DFT results

crystal  space group  system  functional  remark  highest Γ-point phonon frequency [cm-1]
ordered RbMg0.5Cd0.5F3  #225  biaxially strained by +2.25% in the (001) plane  r²SCAN  without LO-TO splitting  481
BiHMgRa  #156  -  GGA-PBEsol  without LO-TO splitting  997
FeOP  #14  -  r²SCAN  without LO-TO splitting  687
AlMnMoW  #216  -  GGA-PBEsol  without LO-TO splitting  332